First-principles data

When Be2MnCl6 (C2/c, #15) is calculated with r2SCAN+U, the Be-site V_zz is 0.085 ×10²¹ V/m², the Be-site field-gradient asymmetry parameter is 0.85, the magnitude of e²qQ/h at the Be site is 0.109 MHz, the highest nuclear quadrupole resonance frequency of beryllium is 0.060 MHz, the Mn-site V_zz is -1.85 ×10²¹ V/m² and the Mn-site field-gradient asymmetry parameter is 0.81.
We ran r²SCAN on LuOsO4 (P-1) and found that its average net Bader charge per Lu atom is 2.25 e, its average net Bader charge per Os atom is 2.38 e and its average net Bader charge per O atom is -1.16 e.
We ran r²SCAN on SrNbGe3 (P6_3/mmc, #194) and found that its number of electrons in occupied 4d states per Nb atom is 4.4, its barycentre of the filled part of the Nb 4d band referenced to the Fermi energy is -2.35 eV, its number of electrons in occupied 4s states per Ge atom is 1.4, its barycentre of the filled part of the Ge 4s band referenced to the Fermi energy is -8.65 eV, its number of electrons in occupied 4p states per Ge atom is 3.0 and its barycentre of the filled part of the Ge 4p band referenced to the Fermi energy is -2.76 eV.
We ran r2SCAN shifted to the HSE06 gap on Rb3Li2RhF9 (P-3m1, #164) and found that its refractive index in the long-wavelength limit is 1.55, its electronic dielectric constant is 2.40, its refractive index at 589 nm is 1.59, its long-wavelength Δn is 0.001, its Δn at 589 nm is 0.027 and its direct-transition absorption onset at α = 1 × 10⁴ cm⁻¹ is 2.36 eV.
When LaSiF (Cmcm, #63) is calculated with r²SCAN, the volume per atom is 19 Å^3/atom.
When IrPtSb4 (P2_1/c, #14) is calculated with r²SCAN, the ⟨V_Bader⟩(Ir) is 22.2 Å³, the ⟨V_Bader⟩(Pt) is 23.0 Å³ and the ⟨V_Bader⟩(Sb) is 22.6 Å³.
We ran r²SCAN on MgRh3Si7 (R-3c, #167) and found that its nearest-neighbour Rh–Si distance is 2.42 angstrom and its nearest-neighbour Mg–Rh distance is 3.03 angstrom.
When Sr(SH)I (P6_3mc, #186) is calculated with r2SCAN+SOC, the spin-orbit-induced spin splitting in the valence band is 0.00 meV and the SOC-induced conduction-band spin splitting is 0.00 meV.